DFT results

Cu₂HgGeS₄ (110) on SrSe (100) was studied in r²SCAN+rVV10 with HSE06 band edges, where its valence band offset (film relative to the substrate) equals 0.02 eV and its conduction band offset (film relative to the substrate) equals -1.84 eV.

GaP (110) on AlGaAs₂ (100) [zincblende (110)] was studied in HSE06 (remark: not checked against measurements), where its valence band offset (film relative to the substrate) equals -0.31 eV and its conduction band offset (film relative to the substrate) equals 0.14 eV.

GaAs (110) on Ga₂AsP (100) [zincblende (110)], coincidence cell 3 was studied in HSE06 (remark: this method missed its lab check), where its valence band offset (film relative to the substrate) equals 0.16 eV and its conduction band offset (film relative to the substrate) equals -0.27 eV.

I-42d CuInS2(103) on I-42d CuAlSe2(103), fit 4 was studied in HSE06 (remark: not checked against measurements), where its valence band offset (film relative to the substrate) equals -0.04 eV and its conduction band offset (film relative to the substrate) equals -1.15 eV.

Within r²SCAN+rVV10 with HSE06 band edges, AgInSe₂ (103) on CaSO₄ (001) is found to have a valence band offset (film relative to the substrate) of 2.74 eV and a conduction band offset (film relative to the substrate) of -4.59 eV.

rhombohedral MoS₂ (0001) on Ta₂O₅ (100) was studied in r²SCAN+rVV10 with HSE06 band edges, where its valence band offset (film relative to the substrate) equals 2.87 eV and its conduction band offset (film relative to the substrate) equals -0.40 eV.

P-6m2 GaSe(0001) on P63/mmc WS2(0001) was studied in r²SCAN+rVV10 with HSE06 band edges, where its valence band offset (film relative to the substrate) equals 0.03 eV and its conduction band offset (film relative to the substrate) equals 0.31 eV.

rhombohedral InSe (0001) on TaBO₄ (110) was studied in r²SCAN+rVV10 with HSE06 band edges, where its valence band offset (film relative to the substrate) equals 3.81 eV and its conduction band offset (film relative to the substrate) equals -0.36 eV.